First-principles data

DD-PBE0 on HSE06 geometries predicts that Y replacing Si (YSi) in 4H-SiC (4H polytype, charge 0, spin 1/2, on the quasi-cubic site of Si, about Cs symmetry, nucleus: Si with 4 C at 1.87 to 1.89 Å, 4.46 Å from the atom with the most spin, mean of 2 alike) has a net spin on the atom (in its Voronoi cell) of 0.011 electrons. HSE06 gives the Fe–In complex (Fe_i–In_Si) in Si (charge +1, spin 2, about Cs symmetry, nucleus: Si with 4 Si at 2.36 to 2.41 Å and 1 Fe at 2.83 Å, 2.83 Å from the atom with the most spin) a net spin on the atom (in its Voronoi cell) of 0.016 electrons, a net s spin on the atom (in its PAW sphere) of 0.003 electrons, a net p spin on the atom (in its PAW sphere) of 0.008 electrons and a net d spin on the atom (in its PAW sphere) of 0.001 electrons. DD-PBE0 on HSE06 geometries predicts that the vacancy–Si complex (VN–SiN) in β-Si3N4 in #176 (charge -3, spin 1/2, on the N site with 3 Si at a mean 1.74 Å and the N site with 3 Si at a mean 1.74 Å, about C1 symmetry, nucleus: Si with 3 N at 1.75 to 1.80 Å and 1 Si at 2.18 Å, 5.21 Å from the atom with the most spin) has a net spin on the atom (in its Voronoi cell) of 0.014 electrons. r2SCAN on HSE06 geometries predicts that the Si–C complex (SiHf–CO) in m-HfO2 (charge +3, spin 1/2, on the O site with 3 Hf at a mean 2.08 Å, about C1 symmetry, nucleus: C with 2 O at 1.33 to 1.38 Å, 1 Si at 1.84 Å and 1 Hf at 2.71 Å, part of the defect and with the most spin) has a net spin on the atom (in its Voronoi cell) of 0.565 electrons. r2SCAN on HSE06 geometries gives the H–Zr complex (H_i–Zr_Si) in quartz (SiO2) in #154 (charge 0, spin 1/2, about C1 symmetry, nucleus: Si with 4 O at 1.61 to 1.62 Å, 4.93 Å from the atom with the most spin) (remark: this charge is never the stable one) a net spin on the atom (in its Voronoi cell) of 0.005 electrons.